formula & system & theory & remark & heat of reaction at 298 K (ΔH) [eV] \\
\hline
reaction Ru(C6H6)(chd)(g) + AlH3(N(CH3)3)(g) → RuAl(s) + C6H6(g) + 3/4 N(CH3)3(g) + 13/4 C2H4(g) + 1/4 HCN(g) & chd: 1,3-cyclohexadiene & CCSD(T) with measured sublimation enthalpies and rev-vdW-DF2's formation energy of the solid & - & -0.72 \\
reaction Rh(acac)(CO)2(g) + 3 HCOOH(g) → Rh(s) + 10 CO(g) + 13/2 H2(g) & acac: acetylacetonate & ωB97M-V with measured sublimation enthalpies & this method missed its lab check & 7.04 \\
reaction 5 Ti(CH3CH(CH3)O)4(g) + 3 SiH3CH3(g) → Ti5Si3(s) + 20 CH3C(CH3)O(g) + 3/2 C2H4(g) + 16 H2(g) & - & ωB97M-V with measured sublimation enthalpies and rev-vdW-DF2's formation energy of the solid & this method missed its lab check & 26.09 \\
reaction Cu(hfac)(vtms)(g) + [AlI3]2(g) + 2 H2(g) → CuAl(s) + Al(hfac)I2(g) + vtms(g) + 4 HI(g) & hfac: hexafluoroacetylacetonate, vtms: vinyltrimethylsilane, SiC5H12 & ωB97M-V with measured sublimation enthalpies and rev-vdW-DF2's formation energy of the solid & this method missed its lab check & 2.32 \\
the reaction MoO2(acac)2(g) + 11 N2H4(g) → Mo(s) + 4 HCN(g) + 6 CO(g) + 18 NH3(g) & acac: acetylacetonate & CCSD(T) with measured sublimation enthalpies & - & -8.72 \\
the reaction TiF4(g) + 4 SiH2Cl2(g) → TiSi2(s) + 2 SiF2(g) + 8 HCl(g) & - & ωB97M-V with measured sublimation enthalpies and rev-vdW-DF2's formation energy of the solid & this method missed its lab check & 6.88 \\
the reaction Ni(dmap)2(g) + 2 SiH(CH3)3(g) → Ni(s) + 2 Si(CH3)3(OCH(CH2N(CH3)2)(CH3))(g) + H2(g) & dmap: 1-dimethylamino-2-propoxide & ωB97M-V with measured sublimation enthalpies & this method missed its lab check & -2.73 \\
formation of W(s), N$_{2}$(g) and 6 HF(g) from WF$_{6}$(g) and 2 NH$_{3}$(g) & - & ωB97M(2) with measured sublimation enthalpies & the same calculation in ωB97M-V missed its lab check & 3.23 \\
the reaction 2 Ni(acac)2(g) + 13/2 [AlH(CH3)2]2(g) → Ni2Al3(s) + 4 Al(acac)(CH3)2(g) + 6 Al(CH3)3(g) + 13/2 H2(g) & acac: acetylacetonate & ωB97M(2) with measured sublimation enthalpies and rev-vdW-DF2's formation energy of the solid & the same calculation in ωB97M-V missed its lab check & -7.31 \\
reaction Cu(acac)2(g) + HCOOH(g) → Cu(s) + Hacac(g) + CH3C(CH2)OH(g) + CH2CO(g) + CO2(g) & Hacac: acetylacetone (enol), acac: acetylacetonate & ωB97M(2) with measured sublimation enthalpies & the same calculation in ωB97M-V missed its lab check & 0.64 \\
reaction ScCp2Cl(g) + 2 [AlI3]2(g) + 7 H2(g) → Al3Sc(s) + AlCl(g) + 2 CpH(g) + 12 HI(g) & - & CCSD(T) with measured sublimation enthalpies and rev-vdW-DF2's formation energy of the solid & - & 16.67 \\
reaction 13 Al(CH3CH(CH2)CH3)3(g) + 9 Cu(P(CH3)3)Cp(g) → Cu9Al4(s) + 9 Al(CH3CH(CH2)CH3)2Cp(g) + 21 CH3C(CH2)CH3(g) + 9 P(CH3)3(g) + 21/2 H2(g) & - & CCSD(T) with measured sublimation enthalpies and rev-vdW-DF2's formation energy of the solid & - & 10.22 \\